Calculated properties

At the PBEsol level, Mg3Hf3Ir3InGa2 in Imm2, no. 44 (remark: doubtful) shows an εs of 36.
According to r2SCAN, La4Sc2O9 in P3m1, no. 156 has a calculated lowest direct band-gap energy E_dir of 3.559 eV.
At the r2SCAN level, RuCoNiAl3 in P4mm, no. 99 (-2% (110) biaxial strain) shows an out-of-plane strain ε⊥ for the (110) orientation of 1.130 %.
At the r2SCAN+D3(BJ) level, ZrTiSe2Te2 in P3m1 (-1% uniaxial strain along [11-20]) shows a mean density of states in a window of roughly ±0.2 eV centred on EF of 0.282 states/eV per atom, an energy difference ΔE with respect to the unstrained lattice of 0.708 meV per atom and a uniaxial tensile stress (negative in compression) of -0.780 GPa.
According to PET-OMat-S (machine-learned potential), RbPbI3 in I4/mcm (on the lattice of CsPbI3) (remark: without LO-TO splitting) has a highest Γ-point phonon frequency of 105 cm^-1.
At the HSE06+D3(BJ) level, TiTe2 in P63mc shows a wavenumber of the lowest-lying optical phonon at the Brillouin zone centre (negative if imaginary) of 32.15 cm^-1.
At the AM05 level, Cu2SiSe3 in Cc shows a mean atomic volume of 21 Å³/atom.
According to r2SCAN, Ru2NiAl3 in Cmmm has a unit cell dimension a of 4.107 Å, a unit-cell edge length b of 12.36 Å, a c-axis length of 3.022 Å, a ρ_calc of 7.399 g/cm^3 and a mean nearest-neighbor separation of 2.523 Å.
According to r2SCAN, Ti2TaMoNb2C6 in C2, no. 5 (-0.5% (001) biaxial strain) has a unit cell dimension a of 5.368 Å, a unit-cell edge length b of 9.306 Å, a c-axis length of 5.408 Å, a ρ_calc of 8.212 g/cm^3, a mean nearest-neighbor separation of 2.179 Å and a minimum distance from Ti to its nearest neighbors of 2.168 Å.
According to r2SCAN, Zr3Te in Pm-3n, no. 223 has a ΔHf of -0.4 eV/atom.
At the GW (G0W0 from r2SCAN) level, LiFeF6 in R-3, no. 148 (strained +1.8% in shear between [0001] and [11-20]) shows a calculated VBM–CBM gap of 5.5 eV.
According to HSE06, ordered Mg2Si0.5Ge0.5 in R-3m, no. 166 has a calculated VBM–CBM gap of 0.6 eV.